Calculated properties

orthorhombic MgCu2SiSe4 (space group Pmn2_1, orthorhombic) (under +2.25% shear between [010] and [100]) was studied in HSE06, where its calculated E_g equals 2.11 eV.

Within vdW-DF3-opt1, rhombohedral Pb2AsI (space group R3m, rhombohedral) (cell parameters taken from Ca2AsI) is found to have a calculated E_g of 0.00 eV.